DFT results

At the r2SCAN+rVV10 level, the band of the torsion of OH bonded to Si (one mode per cell) at the reacting site before the step O-Mo(NMe2)3* → O-MoH(NMe2)2* + MeN=CH2 (earlier: Mo(NMe2)4 binds at O-H and loses NMe2 as HNMe2) on α-cristobalite SiO2(101) with 4.9 single silanols per nm² (1.6 nm² cell) shows a share of the assigned vibration in the band of 79 %.
According to r2SCAN, N on O's site next to interstitial H in HfO2 (space group Pca21) (charge +2, at a 3-fold site of O, C1 symmetry, local vibrational mode: the highest of 4, mainly a stretch of N-H) has a harmonic frequency shift on replacing the defect's hydrogen with deuterium of -925.1 1/cm, a ν(H)/ν(D) (harmonic, H → D at the defect) of 1.370 and a ν_harm(¹⁵N) − ν_harm(¹⁴N) for isotopic substitution of the defect N of -7.3 1/cm.